[r2SCAN] L21 Ni2NbAl, (331) face, no spin: work function = 4.5 eV
[r2SCAN] monoclinic Ru2Ir3 (#15), (20-1) face: work function = 5.4 eV